r2SCAN gives Al4P3As (space group Amm2) an electron band mass of 0.31 m_e.
GFN1-xTB (tight binding) predicts that GaAlP2 (space group P3m1) has a V/N of 21.9 A^3/atom.